## Cd$_2$Hg$_2$SSe$_3$ (space group P3m1, No. 156)
PET-OMAD-S (machine-learned potential) results
bulk modulus: 52 GPa

## YIrAl6 (space group P4/mmm)
DFT-PBEsol results
density: 4.954 g/cm³
mean distance to the nearest neighbour: 2.582 Å
lattice constant a: 4.165 Å
lattice constant c: 8.560 Å
mean distance from the Y site to its 16 nearest neighbours: 3.373 Å

## V2PdAsS4 (space group P312)
DFT-r2SCAN results
density: 5.196 g/cm³
mean distance to the nearest neighbour: 2.340 Å
lattice constant a: 5.415 Å
lattice constant c: 15.54 Å
mean distance from the As site to its 2 nearest neighbours: 2.493 Å

## Fr$_2$H$_6$Zr (space group P$\bar{3}$m1, No. 164)
TASK results
remark: doubtful
mean electron effective mass: 1.89 electron masses

## AlInO$_6$W (space group P$\bar{3}$1c, No. 163)
DFT-PBEsol results
volume: 11.0 Å³ per atom

## AlFeMnMo (space group F$\bar{4}$3m, No. 216)
PET-OMat-S (machine-learned potential) results
remark: without LO-TO splitting
highest zone-center phonon frequency: 349 cm⁻¹

## GeNbTa (space group I4/mmm, No. 139)
MACE-MPA-0 (machine-learned potential) results
volume: 17.4 Å³ per atom

## O$_4$SiSn (space group F$\bar{4}$3m, No. 216)
SevenNet-l3i5 (machine-learned potential) results
volume: 22.8 Å³ per atom

## Cd$_3$Hg$_2$Te$_6$Zn (space group P3m1, No. 156)
MACE-MPA-0 (machine-learned potential) results
bulk modulus: 35 GPa

## Al$_2$CN$_2$Ti$_5$ (space group R$\bar{3}$m, No. 166)
r²SCAN+SOC results
density of states within about 0.2 eV of the Fermi level: 0.434 states/eV per atom

## IrMo$_2$O$_6$ (space group P$\bar{3}$m1, No. 164), P = 2.5 GPa
DFT-r2SCAN results
remark: not the ground state
density of states within about 0.2 eV of the Fermi level: 0.160 states/eV per atom
spin polarisation near the Fermi level: -11.66 %
largest spin moment on one atom: 1.403 μB

## Ag$_2$AuSb$_4$ (space group C2/m, No. 12)
DFT-HSE06 results
density of states within about 0.2 eV of the Fermi level: 0.286 states/eV per atom

## Bi3RuAl2O9 (space group P-3m1)
DFT-PBEsol results
formation energy: -1.65 eV per atom

## Sb$_2$Se$_6$Sn$_3$ (space group P$\bar{3}$1m, No. 162)
DFT-r2SCAN results
density of states within about 0.4 eV of the Fermi level: 0.138 states/eV per atom

## lime (calcium oxide), -3.6% (110) biaxial strain, out-of-plane dimension fixed
HSE12 results
calculated band gap: 5.70 eV
observed: unstrained CaO (Fm-3m): band gap = 6.9 eV (direct, optical)

## Ge$_2$SSe$_3$, freestanding sheet
rSCAN results
remark: doubtful
ionization potential: 6.13 eV

## H$_2$SnSr$_3$ (space group Cmcm, No. 63)
DFT-r2SCAN results
formation energy: -0.71 eV per atom

## TiPdGe (space group Pnma), +1% uniaxial strain along [001], other dimensions held
DFT-r2SCAN results
energy relative to the unstrained cell: 1.293 meV/atom
uniaxial stress, positive in tension: 2.846 GPa

## Ir$_6$TiW (space group P$\bar{6}$m2, No. 187)
SevenNet-0 (machine-learned potential) results
shear modulus (Hill average): 88.25 GPa
Young's modulus (Hill average): 242.2 GPa
elastic constant C11: 422.9 GPa
elastic constant C12: 262.7 GPa
elastic constant C13: 245.3 GPa
elastic constant C33: 494.1 GPa

## Co$_2$N (dicobalt nitride) (space group Pbcn, No. 60)
DFT-PBEsol results
density of states within about 0.4 eV of the Fermi level: 0.992 states/eV per atom

## AlGaLa$_4$Ru$_4$ (space group C2, No. 5), +1.2% (100) biaxial strain
DFT-r2SCAN results
longest distance from Ru to its first shell of neighbours: 3.269 Å
strain normal to the (100) plane: -1.254 %

## Ag$_2$CuInLa$_4$ (space group R$\bar{3}$m, No. 166)
DFT-r2SCAN results
density of states within about 0.2 eV of the Fermi level: 0.847 states/eV per atom

## Mn4Co8ZnIn3 (space group Pm-3m)
DFT-HSE06 results
density of states within about 0.4 eV of the Fermi level: 0.449 states/eV per atom
spin polarisation near the Fermi level: -52.83 %
largest spin moment on one atom: 3.930 μB

## HfSi$_4$TiZr$_4$ (space group P4/m, No. 83), +1% (001) biaxial strain
DFT-PBEsol results
density of states within about 0.2 eV of the Fermi level: 0.878 states/eV per atom
energy relative to the unstrained cell: 2.708 meV/atom
mean in-plane stress, positive in tension: 2.324 GPa

## Cr$_2$GeMo (space group Ama2, No. 40)
DFT-PBEsol results
density of states within about 0.2 eV of the Fermi level: 0.711 states/eV per atom

## Co$_2$FeGe$_4$ (space group C2/m, No. 12), +2.4% (001) biaxial strain, out-of-plane dimension fixed
DFT-r2SCAN results
density of states within about 0.2 eV of the Fermi level: 0.340 states/eV per atom
spin polarisation near the Fermi level: -21.72 %
largest spin moment on one atom: 1.424 μB

## MgTaCu4 (space group F-43m), +1.5% biaxial strain in the (001) plane
PET-MAD-S 1.6 (machine-learned potential) results
volume: 13.7 Å³ per atom

## Bi$_3$Mg$_2$NaZn$_2$ (space group R$\bar{3}$m, No. 166)
DFT-r2SCAN results
density: 6.141 g/cm³
mean distance to the nearest neighbour: 2.869 Å
lattice constant a: 4.595 Å
lattice constant c: 36.79 Å
mean distance from the Na site to its 6 nearest neighbours: 3.345 Å

## AuSb$_3$Sn$_2$ (space group Cm, No. 8), Cm-type ordering
PET-OMat-S (machine-learned potential) results
volume: 35.2 Å³ per atom

## IrMnO$_4$ (space group C2/m, No. 12)
rVV10 results
net magnetic moment: 0.36 μB per atom

## FeNb$_3$Ru$_2$Ti$_6$ (space group Cmmm, No. 65)
PET-OMat-S (machine-learned potential) results
lowest optical phonon at the zone centre (negative if imaginary): 126.0 cm⁻¹

## SnHfMoS6 (space group P3m1), at 6 GPa
OFR2 results
calculated band gap: 0.00 eV